Computed values

At the r²SCAN+rVV10 level, Br6 Cs2 Hg1 Sb1 (#225) (wavelength: 633, thickness: 10) shows an a* of -11, a b* of 18, a metric chroma (C*) of 21, a solar absorption efficiency of a flat surface of 76 %, a T_vis (daylight, 10 nm thick film) of 60 % and a width of the hyperbolic energy window of 0.00 eV.
According to Boltzmann equation in r²SCAN, Cd3ZnSe4 (P-43m) has a r2SCAN BTE coherent share of κ_lat at 300 K of 2.70 %, a ratio of largest to smallest principal lattice thermal conductivity at 300 K from the phonon Boltzmann equation at the r²SCAN level of 1.00, a lowest principal lattice thermal conductivity at 300 K from the phonon Boltzmann equation with r2SCAN force constants of 5.72 W/mK, an average phonon linewidth-to-frequency ratio at 300 K from the Boltzmann transport equation with r2SCAN of 2.35 % and a lattice thermal conductivity (κxx + κyy + κzz)/3 at 300 K in r2SCAN of 5.72 W/mK.
According to r²SCAN+rVV10, from the optical spectrum, La3TeS2 (P-3m1) has a plasma frequency of the conduction electrons of 3.73 eV.
According to r²SCAN+DMFT at 600 K with a fixed double counting, paramagnetic, with an assumed rate for phonons, Na2Co12Si7 (P-6) (remark: with mostly assumed scattering) has an electrical resistivity at 600 K from dynamical mean-field theory of 183 μΩ·cm and a DMFT Seebeck coefficient at 600 K of -12.6 μV/K.
According to r²SCAN+D4, Bi8S3 (R-3m) has a modulus of rigidity (G) of 17 GPa and a modulus of elasticity in tension of 45 GPa.
At the r2SCAN level, Co4 Ge1 Mn3(11-23) (#166) shows a WF of 4.24 eV.
According to r2SCAN, Al1 Co1 Fe4 (#123) has a maximum local magnetic moment of 2.91 μ_B, a saturation magnetisation μ_0M_s of 1.97 T, a Fermi-level spin polarization magnitude of 47 % and a min(E_non-FM) − EFM of 5 meV per magnetic atom.
According to r2SCAN, luzonite-type InGa3P4(210) (#215) has a γ_surf of 1.05 J/m^2.